Calculated properties

[PET-MAD-S 1.6 (machine-learned potential)] Ti [Im-3m], at 2 GPa: relative enthalpy ΔH vs. the P6/mmm polymorph = 150.0 meV atom⁻¹